Simulation summary

Q: What does LDA give for a 4-layer stack of WS2 in AbA BcB CaC AbA stacking (sites lettered from the bottom, anions in capitals, in an applied vertical field D/ε0, positive upward, atoms held fixed) (remark: not checked against measurements)?
A: The calculated band gap under an applied electric field of 2 V/nm is 0.704 eV.

Task: estimate the rev-vdW-DF2 result for 4-layer WSe₂ with AbA BcB AbA BcB stacking (stacking listed bottom to top, anions in uppercase, under an out-of-plane electric field D/ε0, positive pointing up, fixed atomic positions) (remark: not checked against measurements).
Answer: calculated band gap under an applied electric field of 2 V/nm 0.896 eV

Q: What does LDA give for the WSi₂N₄/WSi₂N₄ bilayer at 0° twist in AbBcBbA BcCaCcB registry (stacking listed bottom to top, anions in uppercase, under an out-of-plane electric field D/ε0, positive pointing up, fixed atomic positions) (remark: not checked against measurements)?
A: The calculated band gap under an applied electric field of 2 V/nm is 1.754 eV.

Q: What does r2SCAN+rVV10 give for 1L-WS₂ on 1L-MoS₂ (R-type, AbA BcB) (bottom-to-top site notation, anions capitalized, strained to a shared in-plane lattice, under an external field D/ε0 along the layer normal, positive from bottom to top, ions frozen) (remark: not checked against measurements)?
A: The calculated band gap under an applied electric field of 2 V/nm is 1.045 eV.